Computed values

We ran HSE06 on TaNb3Mo4 (No. 25) and found that its N(E) within ~0.2 eV of EF is 0.774 states/eV per atom.
We ran r2SCAN on W2TaMo3 (Cmm2) and found that its ρ is 14.40 g/cm3, its average nearest-neighbor distance ⟨dNN⟩ is 2.725 Å, its a is 3.177 Å, its lattice parameter b is 4.515 Å, its c-axis length is 13.45 Å and its mean first-shell distance ⟨R⟩ for the W site is 2.870 Å.
We ran HSE06 on ScLiGaAl (No. 47) (remark: without LO-TO splitting) and found that its top zone-centre optical mode is 404 cm⁻¹.
When NiIn (P6/mmm) (on the lattice of CuIn) is calculated with r2SCAN (remark: without LO-TO splitting), the top zone-centre optical mode is 214 cm⁻¹.
We ran LDA on ScTiCuGa (No. 99) and found that its N(E) within ~0.2 eV of EF is 0.981 states/eV per atom and its ⟨vF⟩ is 1.880 10⁵ m/s.
We ran HSE06+D3 on Li2TeIBr5 (No. 8) (uniaxial strain ∥ [100]: +2%) and found that its calculated Eg (direct) is 2.789 eV, its E_strain is 1.090 meV atom⁻¹ and its uniaxial stress σ (positive in tension) is 0.579 GPa.
When Ga3NPSb (No. 1) is calculated with PBEsol, the N(E) within ~0.4 eV of EF is 0.133 states/eV per atom.
When LuTi2AlGa3 (No. 42) is calculated with PBEsol, the formation enthalpy is -0.5 eV/atom.